We ran N12-SX on the (110) surface of MgCuP (F-43m) (10.2 Å film) and found that its valence band maximum below the vacuum level is 4.00 eV. When the (0 1 0) surface plane of Cd2SrK2O4 (C2/m) (slab thickness = 5.6 Å) is calculated with r2SCAN+D3(BJ)-ATM, the valence band maximum below the vacuum level is 3.98 eV. When the (010) surface of Hg3Zn2Te5 (Imm2) (11.2 Å film) is calculated with HSE12s, the valence band maximum below the vacuum level is 5.49 eV. We ran LDA+SOC on an isolated sheet of PtLaI (P-3m1) (2-layer slab) and found that its valence band maximum below the vacuum level is 5.27 eV. We ran LDA on a sheet of CdPSe2S (C2/m) (1 layer) and found that its valence band maximum below the vacuum level is 5.78 eV. We ran WC on the (0 1 0) surface plane of double perovskite CrCa2SbO6 (slab thickness = 11.0 Å) and found that its valence band maximum below the vacuum level is 4.53 eV. When a sheet of CrAlSe3 (Cmc21) (1 layer) is calculated with r²SCAN, the valence band maximum below the vacuum level is 6.06 eV. We ran HSE on the (1 0 0) surface plane of NiSrSiN (P4/nmm) (slab thickness = 3.7 Å) and found that its valence band maximum below the vacuum level is 2.69 eV. We ran WC on the (11-20) surface plane of GaIn2PSb2 (P3m1) (slab thickness = 8.7 Å) and found that its valence band maximum below the vacuum level is 4.66 eV. We ran HSE06+D3 on an isolated sheet of In8TeS2Se5 (Pm) (2-layer slab) (remark: doubtful) and found that its valence band maximum below the vacuum level is 5.97 eV. We ran GGA-PBEsol on the (11-20) surface of Sn4GeTe5 (R-3m) (4.4 Å film) and found that its valence band maximum below the vacuum level is 4.43 eV. When the (10-11) surface of 4H-Ge (P63/mmc) (10.9 Å film, hydrogen-capped) is calculated with vdW-DF2, the valence band maximum below the vacuum level is 4.85 eV. We ran optPBE-vdW on an isolated sheet of TeSe2 (R-3m) (2-layer slab) (remark: doubtful: the reference from which the result counts may be unsound) and found that its valence band maximum below the vacuum level is 5.85 eV. We ran HISS on a (110) film of BeSnSb2 (about 11 Å thick (on the ordered crystal's own axes), with P for the outermost Sb) and found that its valence band maximum below the vacuum level is 5.24 eV. When an isolated sheet of CoI3 (C2/m) (3-layer slab) is calculated with HSE, the valence band maximum below the vacuum level is 6.02 eV. We ran r²SCAN on the (11-20) surface plane of NaRbTeBr6 (P312) (slab thickness = 11.0 Å) and found that its valence band maximum below the vacuum level is 6.18 eV.